Pm-3m MgAu(110) on C2/m As2Te3(201)
functional: r2SCAN+rVV10 with HSE06 band edges
remark: this method failed a lab check: a barrier's change between two metals on one substrate
electron barrier: 0.240 eV
hole barrier: 0.425 eV

Ga on SiGe(001)
functional: r2SCAN with HSE06 band edges
electron barrier: 0.867 eV
hole barrier: 0.168 eV

InW on amorphous HfSiO4
functional: r²SCAN
remark: a learned potential made the glass; this method failed a lab check: effective work function on HfO₂
effective work function: 4.29 eV

HfO$_2$(010) (Pbca) covered by monoclinic ZrSe$_3$(001)
functional: r2SCAN+rVV10
work of separation: 0.401 J/m²
shortest distance across: 2.94 Å
interface dipole: -0.769 eV